DFT results

With CCSD(T)//ωB97X-D3(BJ), we obtain for the gas-phase dissociative ionization e⁻ + BH(OtBu) → B(OtBu)⁺ (as loosely held pieces) + H + 2 e⁻ (remark: not checked against measurements) a thermochemical threshold Eth(0 K) of 10.54 eV.
With B2GP-PLYP-D3(BJ)//ωB97X-D3(BJ), we obtain for the PS⁻ + S dissociation channel of electron attachment to an isolated PS₂ molecule (remark: not checked against measurements) a thermochemical threshold Eth(0 K) of 1.64 eV.
With ωB97M-V//ωB97X-D3(BJ), we obtain for the gas-phase ion-pair formation e⁻ + MoCl2(OMe) → MoCl(OMe)⁺ + Cl⁻ + e⁻ (remark: not checked against measurements) a thermochemical threshold Eth(0 K) of 8.09 eV.
With r2SCAN-D4//ωB97X-D3(BJ), we obtain for e + MoH(CO)₃ → H + Mo(CO)₃+ + 2e (dissociative ionization, gas phase) (remark: not checked against measurements) a thermochemical threshold Eth(0 K) of 9.92 eV.
Calculations on the gas-phase dissociative electron attachment e⁻ + CF3C≡CF → CF3⁻ + C2F (parent molecule: tetrafluoropropyne) with CCSD(T)//ωB97X-D3(BJ) (remark: not checked against measurements) yield a thermochemical threshold Eth(0 K) of 3.64 eV.
Calculations on e + WO₂I₂ → O + WOI₂+ + 2e (dissociative ionization, gas phase) with ωB97M-V//ωB97X-D3(BJ) (remark: not checked against measurements) yield a thermochemical threshold Eth(0 K) of 15.15 eV.
With PBE0-D3(BJ)//ωB97X-D3(BJ), we obtain for the gas-phase dissociative electron attachment e⁻ + CHF2CF2 → CHF2⁻ + CF2 (parent molecule: 1,1,2,2-tetrafluoroethyl radical) (remark: not checked against measurements) a thermochemical threshold Eth(0 K) of 2.03 eV.
Calculations on the WS₂⁻ + O dissociation channel of electron attachment to an isolated WOS₂ molecule with CCSD(T)//ωB97X-D3(BJ) (remark: not checked against measurements; a large triples correction) yield a thermochemical threshold Eth(0 K) of 4.09 eV.
With r2SCAN-D4//ωB97X-D3(BJ), we obtain for the gas-phase ion-pair formation e⁻ + SiO(OH)2 → Si(OH)2⁺ + O⁻ + e⁻ (remark: not checked against measurements) a thermochemical threshold Eth(0 K) of 13.18 eV.
With PBE0-D3(BJ)//ωB97X-D3(BJ), we obtain for the gas-phase electron-impact reaction e + CF₃OCHF₂ → CHF₂O⁺ + CF₃ + 2e with rearrangement of the cation (parent molecule: difluoromethyl trifluoromethyl ether) a thermochemical threshold Eth(0 K) of 11.61 eV.
With ωB97M-V//ωB97X-D3(BJ), we obtain for the gas-phase dissociative electron attachment e⁻ + α-terpinene → C7H9 (SMILES CC1=CC=[C]CC1) + iPr⁻ (parent molecule: 1-isopropyl-4-methyl-1,3-cyclohexadiene) (remark: not checked against measurements) a thermochemical threshold Eth(0 K) of 4.55 eV.
With B2GP-PLYP-D3(BJ)//ωB97X-D3(BJ), we obtain for the gas-phase dissociative electron attachment e⁻ + LuMe3 → LuMe2⁻ + CH3 (remark: not checked against measurements) a thermochemical threshold Eth(0 K) of 1.79 eV.
With B2GP-PLYP-D3(BJ)//ωB97X-D3(BJ), we obtain for the Fe(CO)⁻ + F dissociation channel of electron attachment to an isolated FeF(CO) molecule (remark: not checked against measurements; spin-contaminated) a thermochemical threshold Eth(0 K) of 5.03 eV.
With B2GP-PLYP-D3(BJ)//ωB97X-D3(BJ), we obtain for the gas-phase dissociative ionization e⁻ + SbH2(tBu) → SbH2 + tBu⁺ + 2 e⁻ (remark: not checked against measurements) a thermochemical threshold Eth(0 K) of 8.76 eV.
Calculations on the gas-phase dissociative electron attachment e⁻ + RhFCl → RhF + Cl⁻ with ωB97M-V//ωB97X-D3(BJ) (remark: not checked against measurements) yield a thermochemical threshold Eth(0 K) of -0.17 eV.
Calculations on the appearance of Cl⁺ from gaseous RhCl(CO)₃ under electron impact (co-products: Rh(CO)₃ + 2 e⁻) with PBE0-D3(BJ)//ωB97X-D3(BJ) (remark: not checked against measurements) yield a thermochemical threshold Eth(0 K) of 16.58 eV.
Calculations on the gas-phase dissociative ionization e⁻ + Si(NMe2)3(OEt) → Si(NMe2)3 + OEt⁺ (rearranged) + 2 e⁻ with PBE0-D3(BJ)//ωB97X-D3(BJ) (remark: not checked against measurements) yield a thermochemical threshold Eth(0 K) of 11.26 eV.
Calculations on the gas-phase dissociative ionization e⁻ + GaH(NEtMe) → Ga(NEtMe)⁺ + H + 2 e⁻ with r2SCAN-D4//ωB97X-D3(BJ) (remark: not checked against measurements) yield a thermochemical threshold Eth(0 K) of 8.69 eV.
With CCSD(T)//ωB97X-D3(BJ), we obtain for the appearance of Cl⁺ from gaseous TaF₂Cl₂ under electron impact (co-products: TaF₂Cl + 2 e⁻) (remark: not checked against measurements) a thermochemical threshold Eth(0 K) of 17.00 eV.
Calculations on the electron-induced cleavage of a free Pt(C₂H₄)(CO)₃ molecule into neutral Pt(C₂H₄)(CO)₂, the CO⁺ fragment ion and 2 outgoing electrons with ωB97M-V//ωB97X-D3(BJ) (remark: not checked against measurements) yield a thermochemical threshold Eth(0 K) of 14.34 eV.
Calculations on dissociative electron ionisation of an isolated AlH(SiH₃) molecule into AlH⁺, neutral SiH₃ and 2 outgoing electrons with CCSD(T)//ωB97X-D3(BJ) (remark: not checked against measurements) yield a thermochemical threshold Eth(0 K) of 9.78 eV.
With r2SCAN-D4//ωB97X-D3(BJ), we obtain for the gas-phase ion-pair formation e⁻ + InH2Ph → InH2⁺ + Ph⁻ + e⁻ (remark: not checked against measurements) a thermochemical threshold Eth(0 K) of 8.84 eV.
With ωB97M-V//ωB97X-D3(BJ), we obtain for the gas-phase dissociative ionization e⁻ + GeCl3(StBu) → GeCl2(StBu)⁺ + Cl + 2 e⁻ (remark: not checked against measurements) a thermochemical threshold Eth(0 K) of 11.14 eV.
With CCSD(T)//ωB97X-D3(BJ), we obtain for the gas-phase dissociative ionization e⁻ + InMe(SiH3) → In(SiH3)⁺ + CH3 + 2 e⁻ (remark: not checked against measurements) a thermochemical threshold Eth(0 K) of 8.38 eV.